Within r2SCAN, a (010)-oriented surface of SnFe5 (C2/m, #12) (8.2 Å thick film) is found to have an electronic density of states near the Fermi level (within about 0.2 eV) of 0.537 states/eV per atom, a DOS spin polarization near EF of -42.69 % and a largest single-site spin moment (m_max) of 2.980 Bohr magnetons.
Within r2SCAN, the (10-10) surface of Sc2Pt3Sn (P-3m1) (4.0 Å film) (remark: doubtful) is found to have an electronic density of states near the Fermi level (within about 0.2 eV) of 0.535 states/eV per atom.
Within PBEsol, SmNaTe2 (R-3m, #166) is found to have an electronic density of states near the Fermi level (within about 0.2 eV) of 2.549 states/eV per atom, a ⟨vF⟩ of 0.609 10⁵ m/s, a DOS spin polarization near EF of 93.34 % and a largest single-site spin moment (m_max) of 5.428 Bohr magnetons.
Within r2SCAN+SOC, Mo3W2Nb3 (P-1, #2) is found to have an electronic density of states near the Fermi level (within about 0.2 eV) of 0.454 states/eV per atom.
Al5Cu3Co (I-4m2, #119) was studied in r2SCAN, where its electronic density of states near the Fermi level (within about 0.2 eV) equals 0.379 states/eV per atom, its DOS spin polarization near EF equals -14.89 % and its largest single-site spin moment (m_max) equals 1.846 Bohr magnetons.
A (100)-oriented surface of VUC2 (Pnma, #62) (8.3 Å thick film) was studied in PBEsol, where its electronic density of states near the Fermi level (within about 0.2 eV) equals 1.102 states/eV per atom and its DOS spin polarization near EF equals 20.49 %.
NiIrY2 (Amm2, #38) was studied in LDA, where its electronic density of states near the Fermi level (within about 0.2 eV) equals 0.684 states/eV per atom and its ⟨vF⟩ equals 3.661 10⁵ m/s.
Within r2SCAN, a (110)-oriented surface of GaMn2Mo (Fm-3m, #225) (4.1 Å thick film) (remark: doubtful) is found to have an electronic density of states near the Fermi level (within about 0.2 eV) of 0.897 states/eV per atom, a DOS spin polarization near EF of 1.87 % and a largest single-site spin moment (m_max) of 3.756 Bohr magnetons.
Within r2SCAN, a (010)-oriented surface of V2TiHfO8 (Cmmm, #65) (9.9 Å thick film) is found to have an electronic density of states near the Fermi level (within about 0.2 eV) of 0.221 states/eV per atom, a DOS spin polarization near EF of 100 % and a largest single-site spin moment (m_max) of 1.113 Bohr magnetons.
A (010)-oriented surface of Cu2LaF6 (C2/m, #12) (4.1 Å thick film) was studied in r2SCAN, where its electronic density of states near the Fermi level (within about 0.2 eV) equals 0.593 states/eV per atom, its DOS spin polarization near EF equals -100 % and its largest single-site spin moment (m_max) equals 0.429 Bohr magnetons.
Within PBEsol, the (110) surface of LaTa2Ru3 (P4/mmm) (4.4 Å film) (remark: doubtful) is found to have an electronic density of states near the Fermi level (within about 0.2 eV) of 0.802 states/eV per atom.
Within N12, a (110)-oriented surface of AlZnY2 (P4/mmm, #123) (7.5 Å thick film) is found to have an electronic density of states near the Fermi level (within about 0.2 eV) of 0.837 states/eV per atom.
Within HSE06, the (10-10) surface of MoVC2 (P-3m1) (7.4 Å film) is found to have an electronic density of states near the Fermi level (within about 0.2 eV) of 0.415 states/eV per atom.
Within r2SCAN, Pd2Co (C2/m, #12) is found to have an electronic density of states near the Fermi level (within about 0.2 eV) of 0.769 states/eV per atom, a DOS spin polarization near EF of -68.68 % and a largest single-site spin moment (m_max) of 2.264 Bohr magnetons.
A (001)-oriented surface of AuNiY (P21/c, #14) (10.3 Å thick film) was studied in HSE06, where its electronic density of states near the Fermi level (within about 0.2 eV) equals 0.497 states/eV per atom.
Within EV93, Ta4N5 (I4/m, #87) is found to have an electronic density of states near the Fermi level (within about 0.2 eV) of 0.170 states/eV per atom.